Computed values

Within r²SCAN+U, KCoTiO4 (space group I-4) is found to have a hole mass (in the ab plane) of 1.8 m_e.
Within r²SCAN, SrHg2CdF8 (space group I-4m2) is found to have a hole mass (in the ab plane) of 4.8 m_e and a hole mass (along c) of 7.2 m_e.